Simulation summary

Formula  Space group  Case  Method  Remark  Result
Fe₂CoPt₄Cu  P4mm  (1 0 4) facet  r2SCAN  -  surface energy σ 1.83 J/m^2
ordered TbSe₀.₅S₀.₅  I4₁/amd  (1 0 0) facet  r2SCAN  -  vacuum work function 2.59 eV
Pd₂In₃  P3̄m1  -  r2SCAN  -  twice the first moment of the Eliashberg function α²F(ω) 42.4 meV²; logarithmic average phonon frequency ω_log in r2SCAN, including any spin-orbit correction 11.3 meV
CaCeV₂O₈  I4̄m2  -  HSE06  -  calculated Eg 3.35 eV
Zr₂Co₃Ga  P6₃/mmc  (101̄1) facet  r2SCAN  -  vacuum work function 3.53 eV
LuTaO₄ (lutetium orthotantalate)  P2/c  -  HSE06  -  ΔHf -3.35 eV atom⁻¹
Ba₃Ag₂  R3̄  -  r2SCAN+rVV10, from the Fermi surface  -  ⟨ωp⟩ 1.74 eV
Hg₄BeIn₂Te₈  I4̄m2  -  Boltzmann equation in r2SCAN+rVV10  -  wave-like tunneling fraction of the lattice thermal conductivity at 300 K from the Boltzmann transport equation with r2SCAN 17.47 %; ratio of κL in the most conductive direction to that in the least conductive at 300 K (Boltzmann transport, r²SCAN) 1.07; smallest eigenvalue of the κL tensor at 300 K (r2SCAN-BTE) 0.60 W m⁻¹ K⁻¹; mean relative phonon linewidth at 300 K (BTE, r2SCAN) 5.03 %; average κL at 300 K (BTE, r2SCAN) 0.63 W m⁻¹ K⁻¹
GaSiO₃  P2₁  -  PBEsol  -  rigidity modulus 31 GPa; elastic modulus (E) 73 GPa
LaAgZnAs₂  P2/m  -  r2SCAN+rVV10  -  average volume per atom 22.4 Å³/atom
Rh₄Cu  R3̄m  -  r2SCAN  -  rigidity modulus 129 GPa; elastic modulus (E) 332 GPa
BaPtIn₆  P4/mmm  -  r2SCAN  -  rigidity modulus 27 GPa; elastic modulus (E) 69 GPa
Sc₂ZrO₅  Pnma  -  r2SCAN  -  lattice thermal conductivity along the most conductive direction at 300 K (BTE, r2SCAN) 2.78 W m⁻¹ K⁻¹
LaSc₂O₄  Cmcm  -  linear response in r2SCAN  -  total EPC strength 0.34
TiCrC₂  P6₃/mmc  -  r2SCAN  -  average volume per atom 9.1 Å³/atom
Ba3Zn2Sb4  C2/m  -  r2SCAN+rVV10  -  compression modulus 38 GPa
La₂ZnO₄  Cmce  -  r2SCANh  -  electronic contribution to the dielectric constant 4.46; lowest optical phonon frequency at Γ 42 cm-1; highest Γ-point phonon frequency including LO–TO splitting 688 cm-1
MgMnTe₂  P4̄m2  temperature: 300  HSE06  without scattering by spins  highest principal lattice thermal conductivity at 300 K from the Peierls–Boltzmann equation with the HSE06 hybrid functional 12.93 W m⁻¹ K⁻¹; Tr(κL)/3 of the isotope-pure crystal at 300 K from the phonon Boltzmann equation with HSE06 12.54 W m⁻¹ K⁻¹; aa component of the lattice thermal conductivity tensor at 300 K (phonon Boltzmann equation, DFT-HSE06) 11.80 W m⁻¹ K⁻¹; BTE-calculated LTC along the b axis at 300 K using HSE06 11.80 W m⁻¹ K⁻¹; HSE06 lattice thermal conductivity κ_lat in the c direction at 300 K from the phonon Boltzmann equation 12.93 W m⁻¹ K⁻¹
Cu2InAlSe2S2  C2  -  phonons at Γ and the response to a field (r2SCAN)  -  low-frequency dielectric constant used as input to AMSET 10.2; effective polar phonon frequency in energy units 32 meV
Fe₂Co₃Ga  P3̄m1  (0001) facet  r2SCAN  -  surface energy σ 2.63 J/m^2
beta-tantalum oxide nitride  -  (1 1 1̄) facet  r2SCAN+rVV10  -  surface energy σ 1.71 J/m^2
Zn3Ti2O7  Cmc21  -  HSE06  -  calculated min. direct gap 4.27 eV
Ba₄TiSn₃Si₁₂O₃₆  P312  -  r2SCAN  -  optical dielectric constant calculated with r2SCAN 2.84
Pt₂InSe₃  P3̄m1  -  r2SCAN  -  average volume per atom 21.7 Å³/atom